{"compound": "reaction 17/4 NbSi2(s) + Nb(N(CH3)2)5(g) → 5/4 Si3N4(s) + 21/4 NbC(s) + 19/4 SiC(s) + 15 H2(g)", "method": "rev-vdW-DF2", "remark": "this method missed its lab check, putting depositions too far uphill", "electronic energy change of the reaction, ΔE [eV]": -7.60, "reaction Gibbs energy at 200 °C with all gaseous species at partial pressures of 1 bar [eV]": -18.10, "reaction Gibbs energy at 300 °C with all gaseous species at partial pressures of 1 bar [eV]": -19.61, "reaction Gibbs energy at 400 °C with all gaseous species at partial pressures of 1 bar [eV]": -21.15}
{"compound": "reaction 2 IrAl(s) + IrF6(g) → 2 AlF3(s) + 3 Ir(s)", "method": "r2SCAN+rVV10//rev-vdW-DF2", "remark": "this method missed its lab check, putting depositions too far uphill", "electronic energy change of the reaction, ΔE [eV]": -16.25, "reaction Gibbs energy at 200 °C with all gaseous species at partial pressures of 1 bar [eV]": -15.07, "reaction Gibbs energy at 300 °C with all gaseous species at partial pressures of 1 bar [eV]": -14.84, "reaction Gibbs energy at 400 °C with all gaseous species at partial pressures of 1 bar [eV]": -14.62}
{"compound": "reaction [RhCl(PF3)2]2(g) → 2 Rh(s) + 4 PF3(g) + Cl2(g)", "method": "r2SCAN+rVV10//rev-vdW-DF2", "remark": "this method missed its lab check, putting depositions too far uphill", "electronic energy change of the reaction, ΔE [eV]": 5.17, "reaction Gibbs energy at 200 °C with all gaseous species at partial pressures of 1 bar [eV]": 1.86, "reaction Gibbs energy at 300 °C with all gaseous species at partial pressures of 1 bar [eV]": 1.24, "reaction Gibbs energy at 400 °C with all gaseous species at partial pressures of 1 bar [eV]": 0.63}
{"compound": "the reaction MoOF4(g) + 2 Al(CH3)3(g) → Mo(s) + 2 Al(CH3)F2(g) + CO(g) + 3 CH4(g)", "method": "r2SCAN+rVV10//rev-vdW-DF2", "remark": "this method missed its lab check, putting depositions too far uphill", "electronic energy change of the reaction, ΔE [eV]": -4.09, "reaction Gibbs energy at 200 °C with all gaseous species at partial pressures of 1 bar [eV]": -5.76, "reaction Gibbs energy at 300 °C with all gaseous species at partial pressures of 1 bar [eV]": -6.10, "reaction Gibbs energy at 400 °C with all gaseous species at partial pressures of 1 bar [eV]": -6.43}
{"compound": "reaction 5/2 RuSi(s) + Ru(CO)5(g) → 5/2 SiO2(s) + 7/2 Ru(s) + 5 C(s)", "method": "r2SCAN+rVV10//rev-vdW-DF2", "remark": "this method missed its lab check, putting depositions too far uphill", "electronic energy change of the reaction, ΔE [eV]": -13.09, "reaction Gibbs energy at 200 °C with all gaseous species at partial pressures of 1 bar [eV]": -11.05, "reaction Gibbs energy at 300 °C with all gaseous species at partial pressures of 1 bar [eV]": -10.66, "reaction Gibbs energy at 400 °C with all gaseous species at partial pressures of 1 bar [eV]": -10.26}
{"compound": "the reaction W(CH3)6(g) + 8/3 Si3H8(g) → WSi2(s) + 6 SiH3CH3(g) + 5/3 H2(g)", "method": "r2SCAN+rVV10//rev-vdW-DF2", "remark": "this method missed its lab check, putting depositions too far uphill", "electronic energy change of the reaction, ΔE [eV]": -7.80, "reaction Gibbs energy at 200 °C with all gaseous species at partial pressures of 1 bar [eV]": -9.93, "reaction Gibbs energy at 300 °C with all gaseous species at partial pressures of 1 bar [eV]": -10.36, "reaction Gibbs energy at 400 °C with all gaseous species at partial pressures of 1 bar [eV]": -10.77}
{"compound": "reaction IrH(PF3)4(g) + SiH2Cl2(g) → IrSi(s) + 4 PF3(g) + 1/2 H2(g) + 2 HCl(g)", "method": "r2SCAN+rVV10//rev-vdW-DF2", "remark": "this method missed its lab check, putting depositions too far uphill", "electronic energy change of the reaction, ΔE [eV]": 3.09, "reaction Gibbs energy at 200 °C with all gaseous species at partial pressures of 1 bar [eV]": -0.40, "reaction Gibbs energy at 300 °C with all gaseous species at partial pressures of 1 bar [eV]": -1.05, "reaction Gibbs energy at 400 °C with all gaseous species at partial pressures of 1 bar [eV]": -1.70}
{"compound": "reaction Ir(MeCp)(cod)(g) + 9/2 chd(g) → Ir(s) + 9/2 C6H6(g) + 7 C2H4(g)", "system": "chd: 1,3-cyclohexadiene, cod: 1,5-cyclooctadiene", "method": "optB88-vdW//rev-vdW-DF2", "remark": "this method missed its lab check, putting depositions too far uphill", "electronic energy change of the reaction, ΔE [eV]": 0.42, "reaction Gibbs energy at 200 °C with all gaseous species at partial pressures of 1 bar [eV]": -4.78, "reaction Gibbs energy at 300 °C with all gaseous species at partial pressures of 1 bar [eV]": -5.75, "reaction Gibbs energy at 400 °C with all gaseous species at partial pressures of 1 bar [eV]": -6.72}
{"compound": "the reaction 7/12 TaSi2(s) + SiH3N(CH3)2(g) → 1/4 Si3N4(s) + 17/12 SiC(s) + 7/12 TaC(s) + 9/2 H2(g)", "method": "RPBE//rev-vdW-DF2", "remark": "not checked against measurements", "electronic energy change of the reaction, ΔE [eV]": -0.68, "reaction Gibbs energy at 200 °C with all gaseous species at partial pressures of 1 bar [eV]": -2.96, "reaction Gibbs energy at 300 °C with all gaseous species at partial pressures of 1 bar [eV]": -3.29, "reaction Gibbs energy at 400 °C with all gaseous species at partial pressures of 1 bar [eV]": -3.63}
{"compound": "reaction Mo(N(CH3)2)4(g) + 6 SiH2Cl2(g) → MoSi2(s) + 4 SiHCl3(g) + 4 CH3NCH2(g) + 6 H2(g)", "method": "rev-vdW-DF2", "remark": "this method missed its lab check, putting depositions too far uphill", "electronic energy change of the reaction, ΔE [eV]": 1.28, "reaction Gibbs energy at 200 °C with all gaseous species at partial pressures of 1 bar [eV]": -3.68, "reaction Gibbs energy at 300 °C with all gaseous species at partial pressures of 1 bar [eV]": -4.54, "reaction Gibbs energy at 400 °C with all gaseous species at partial pressures of 1 bar [eV]": -5.42}
{"compound": "the reaction Ru(EtCp)2(g) + 7 N2H4(g) → Ru(s) + 14 HCN(g) + 16 H2(g)", "method": "r2SCAN+rVV10//rev-vdW-DF2", "remark": "this method missed its lab check, putting depositions too far uphill", "electronic energy change of the reaction, ΔE [eV]": 20.00, "reaction Gibbs energy at 200 °C with all gaseous species at partial pressures of 1 bar [eV]": 0.70, "reaction Gibbs energy at 300 °C with all gaseous species at partial pressures of 1 bar [eV]": -2.40, "reaction Gibbs energy at 400 °C with all gaseous species at partial pressures of 1 bar [eV]": -5.54}
{"compound": "reaction 2 RuCp2(g) + 3 SiH4(g) → Ru2Si3(s) + 2 CpH(g) + 5 C2H4(g)", "method": "rev-vdW-DF2", "remark": "this method missed its lab check, putting depositions too far uphill", "electronic energy change of the reaction, ΔE [eV]": -3.77, "reaction Gibbs energy at 200 °C with all gaseous species at partial pressures of 1 bar [eV]": -5.06, "reaction Gibbs energy at 300 °C with all gaseous species at partial pressures of 1 bar [eV]": -5.47, "reaction Gibbs energy at 400 °C with all gaseous species at partial pressures of 1 bar [eV]": -5.86}